DFT results

When a Ga atom (bonded to 4 O; 2.89 Å from the defect) at an O vacancy holding two H (charge +2; as one H on metal and a hydroxyl; the missing O was bonded to 3 Ga; nearest metals Ga at 1.6 Å, Ga at 2.1 Å, Ga at 2.7 Å, Ga at 2.9 Å and In at 3.4 Å) in amorphous InGaZnO₄ generated with a cooling rate of 3 K/ps is calculated with LAK on r²SCAN geometries (remark: such values missed their lab check; a learned potential made the glass; includes a lasting rearrangement of the glass), the C_Q (e²qQ/h) of ⁷¹Ga is 17.3 MHz.